DFT results

- cubic diamond (carbon), Cu_C defect, charge -2, spin 1/2, about Cs symmetry, nucleus: Cu with 6 C at 1.78 to 2.49 Å, part of the defect and with the most spin: DD-PBE0 on HSE06 geometries (remark: transition-metal guests' couplings missed their lab check; much of the isotropic part may be the PAW potential's error; the orbital term is left out, and may be large) ⁶³Cu isotropic hyperfine constant -80.5 MHz
- α-quartz SiO2 (space group P3221), C on O's site next to interstitial Cu, charge +1, spin 1, about C1 symmetry, nucleus: Cu with 1 C at 1.90 Å and 3 O at 2.05 to 2.11 Å, part of the defect, 1.9 Å from the atom with the most spin: HSE06 (remark: transition-metal guests' couplings missed their lab check; the ground state is unsure; much of the isotropic part may be the PAW potential's error; the orbital term is left out, and may be large) ⁶³Cu isotropic hyperfine constant 225 MHz
- monoclinic zirconia (space group P2₁/c, No. 14), Cu_Zr defect, charge +1, spin 1, about C1 symmetry, nucleus: Cu with 4 O at 1.80 to 1.84 Å, part of the defect, 1.84 Å from the atom with the most spin: DD-PBE0 on HSE06 geometries (remark: transition-metal guests' couplings missed their lab check; a lower, rearranged state exists) ⁶³Cu isotropic hyperfine constant -48.2 MHz, axial hyperfine parameter b of copper-63 (A∥ = a_iso + 2b) 9.10 MHz
- 4H-silicon carbide (space group P6₃mc, No. 186), Cu_Si defect, 4H polytype, charge -2, spin 1/2, on the hexagonal site of Si, about Cs symmetry, nucleus: Cu with 4 C at 2.01 to 2.05 Å, part of the defect and with the most spin: DD-PBE0 on HSE06 geometries (remark: transition-metal guests' couplings missed their lab check; much of the isotropic part may be the PAW potential's error; the orbital term is left out, and may be large) ⁶³Cu isotropic hyperfine constant -121 MHz
- rutile (titanium dioxide), Cu_Ti defect, charge -2, spin 1/2, about C2h symmetry, nucleus: Cu with 6 O at 1.97 to 2.10 Å, part of the defect and with the most spin: r2SCAN on HSE06 geometries (remark: transition-metal guests' couplings missed their lab check; much of the isotropic part may be the PAW potential's error; the orbital term is left out, and may be large) ⁶³Cu isotropic hyperfine constant -184 MHz
- monoclinic hafnium oxide (space group P2₁/c, No. 14), Cuᵢ defect, charge 0, spin 1/2, about C1 symmetry, nucleus: Cu with 4 O at 1.95 to 2.37 Å and 4 Hf at 2.57 to 2.74 Å, part of the defect and with the most spin: PBEsol on HSE06 geometries (remark: transition-metal guests' couplings missed their lab check; this charge is never the stable one) ⁶³Cu isotropic hyperfine constant 1924 MHz, axial hyperfine parameter b of copper-63 (A∥ = a_iso + 2b) 35.5 MHz
- silicon-I, (Zn_Si + Cuᵢ) complex, charge 0, spin 1/2, about Cs symmetry, nucleus: Cu with 1 Zn at 2.32 Å and 7 Si at 2.52 to 2.89 Å, part of the defect, 2.53 Å from the atom with the most spin: HSE06 (remark: transition-metal guests' couplings missed their lab check; much of the isotropic part may be the PAW potential's error; the orbital term is left out, and may be large) ⁶³Cu isotropic hyperfine constant -95.1 MHz
- wurtzite gallium nitride, Cu_Ga defect, charge 0, spin 1, about Cs symmetry, nucleus: Cu with 4 N at 1.96 to 1.99 Å, part of the defect and with the most spin: DD-PBE0 on HSE06 geometries (remark: transition-metal guests' couplings missed their lab check; much of the isotropic part may be the PAW potential's error; the orbital term is left out, and may be large) ⁶³Cu isotropic hyperfine constant -216 MHz